First-principles data

Compound  Space group  Case  Functional  Remark  Result
α-quartz silicon(IV) oxide  P3221  Na interstitial paired with O-site C (Na_i–C_O), most stable geometry for each charge state  HSEsol  not checked against measurements  relaxation volume (charge -1, Fermi level at the valence band top) 26.8 Å³; relaxation volume (charge -1, Fermi level at the conduction band bottom) 10.1 Å³; slope of the formation energy with tensile biaxial strain in the (001) plane (charge -1, Fermi level at the valence band top) -96 meV/%; slope of the formation energy with tensile strain under uniaxial stress along [100] (charge -1, Fermi level at the valence band top, minimum over orientations) -54 meV/%; slope of the formation energy with tensile strain under uniaxial stress along [100] (charge -1, Fermi level at the valence band top, maximum over orientations) -24 meV/%
4H-carborundum  -  C vacancy paired with Si-site Sc (VC–ScSi), most stable geometry for each charge state  DD-r2SCAN  not checked against measurements  relaxation volume (charge +1, Fermi level at the valence band top) 5.1 Å³; relaxation volume (charge +1, Fermi level at the conduction band bottom) 5.6 Å³; slope of the formation energy with tensile biaxial strain in the (001) plane (charge +1, Fermi level at the valence band top) -213 meV/%; slope of the formation energy with tensile strain under uniaxial stress along [100] (charge +1, Fermi level at the valence band top, minimum over orientations) -100 meV/%; slope of the formation energy with tensile strain under uniaxial stress along [100] (charge +1, Fermi level at the valence band top, maximum over orientations) -54 meV/%
alpha-gallium mononitride  -  Ga-site Cd paired with N-site As (CdGa–AsN), most stable geometry for each charge state  DD-r2SCAN  the pair may not be bound; not checked against measurements  relaxation volume (charge -1, Fermi level at the valence band top) 24.9 Å³; relaxation volume (charge -1, Fermi level at the conduction band bottom) 18.8 Å³; slope of the formation energy with tensile biaxial strain in the (001) plane (charge -1, Fermi level at the valence band top) -511 meV/%; slope of the formation energy with tensile strain under uniaxial stress along [100] (charge -1, Fermi level at the valence band top) -172 meV/%
alpha-aluminum(III) oxide  -  Al-site Si paired with Al-site Hf (SiAl–HfAl), most stable geometry for each charge state  DD-r2SCAN  the pair may not be bound; not checked against measurements  relaxation volume (charge +2, Fermi level at the valence band top) 8.5 Å³; relaxation volume (charge +2, Fermi level at the conduction band bottom) 24.6 Å³; slope of the formation energy with tensile biaxial strain in the (001) plane (charge +2, Fermi level at the valence band top) -83 meV/%; slope of the formation energy with tensile strain under uniaxial stress along [100] (charge +2, Fermi level at the valence band top, minimum over orientations) -48 meV/%; slope of the formation energy with tensile strain under uniaxial stress along [100] (charge +2, Fermi level at the valence band top, maximum over orientations) -15 meV/%